Calculated properties

According to r2SCAN with semicore states, a Ga atom (bonded to 4 O at 1.80 to 1.88 Å) in amorphous oxide of Ga and Zn in the atomic ratio 2:1 (melt-quench model no. 8, without defects) (remark: such values missed their lab check; a learned potential made the glass) has a quadrupole coupling C_Q of ⁷¹Ga of -20.4 MHz.
At the G0W0@ωB97X-D3(BJ)//ωB97X-D3(BJ) level, gaseous InMe2(SH) (name: dimethyl(sulfanyl)indium) (remark: not checked against measurements) shows a binding energy of occupied level 8 (counted from the highest, with levels of like energy grouped) of 21.8 eV, a binding energy of occupied level 9 (counted from the highest, with levels of like energy grouped) of 24.3 eV and a binding energy of occupied level 10 (counted from the highest, with levels of like energy grouped) of 24.4 eV.
According to PW6B95-D3(BJ)//ωB97X-D3(BJ), the reactant complex of the gas-phase abstraction ZrF4 + GeH3 → ZrF3 + GeH3F (doublet) (remark: not checked against measurements) has an enthalpy at 298 K relative to the separated reactants of -14.8 kJ/mol.
According to DFT (r2SCAN), Si on Hf's site next to a vacancy of O in HfZrO4 (Pc) (on the O site with 2 Hf + 1 Zr neighbours at a mean 2.11 Å, net spin 0 μB at charge +2 and 1 μB at charge +1) (remark: one charge is never the lowest (negative U); the host also self-traps holes; such barriers missed their lab check, and real ones can be far lower) has a classical capture barrier from the configuration-coordinate curves (hole capture at charge +1) of 1.24 eV.
At the r2SCAN on HSE06 geometries level, the Al$_{\mathrm{Y}}$-Ca$_{\mathrm{Y}}$ complex in bixbyite Y$_{2}$O$_{3}$ (charge 0, spin 1/2, on the Y site with 6 O at a mean 2.28 Å and the Y site with 6 O at a mean 2.28 Å, about C1 symmetry, nucleus: Y with 6 O at 2.23 to 2.38 Å, 2.28 Å from the atom with the most spin) (remark: a lower, rearranged state exists; the isotropic part lacks core polarization) shows an isotropic ⁸⁹Y hyperfine coupling a of 6.75 MHz and an axial ⁸⁹Y hyperfine coupling b (A∥ = a + 2b) of 0.07 MHz.
According to r2SCAN+rVV10, the reaction 1/2 H2(g) → H(surface) on initially bare ZrN(100), after adsorbing 19.1 H per nm² (0.84 nm² cell) (remark: not checked against measurements; a rebuilt layer, which a real surface needn't reach) has a mean reaction energy (from zero up to this coverage) of -0.09 eV and a mean reaction energy (from 14.3 per nm² up to this coverage) of 0.03 eV.
At the HSE06 ΔSCF on r2SCAN geometries level, an In atom (neighbours O at 2.06, 2.08, 2.16, 2.25 and 2.40 Å; nearest metal Zn at 3.23 Å; 2.36 Å from the defect) at interstitial H (charge +1; as a hydroxyl; nearest metals In at 2.4 Å, Zn at 2.4 Å, Zn at 2.5 Å, Zn at 2.6 Å and Zn at 2.7 Å) in amorphous multicomponent oxide with In, Ga and Zn cations in a mole ratio of 2:1:3 (remark: not checked against measurements; a learned potential made the glass; without the cell's charged background, about 0.2 eV higher per unit of positive charge) shows a core-level In 3d binding-energy shift (relative to its element's mean in the defect-free film) of 0.69 eV.
At the HISS level, a vacancy of Si next to interstitial H in beta-Si3N4 (P63/m) (net spin 0 μB at charge -1 and 1 μB at charge -2, in a metastable form at charge -2) (remark: a lower electronic state was found; one charge is never the lowest (negative U); one vibration describes it poorly; such values missed their lab check) shows a Huang Rhys factor (charge -1, from the geometry of charge -2) of 30, an effective phonon energy (charge -1, along the -1/-2 configuration coordinate) of 97 meV, a Huang Rhys factor (charge -2, from the geometry of charge -1) of 95 and an effective phonon energy (charge -2, along the -1/-2 configuration coordinate) of 35 meV.